r2SCAN on HSE06 geometries run on magnesia, H–F defect pair (H_{i}–F_{O}), charge +1, spin 1/2, about C3v symmetry, nucleus: Mg with 1 H at 2.00 Å and 6 O at 2.08 to 2.16 Å, 2.0 Å from the atom with the most spin (remark: this charge is never the stable one) finished: quadrupole coupling eQVzz/h of ²⁵Mg = 0.42 MHz, net spin on the atom (in its Voronoi cell) = -0.006 electrons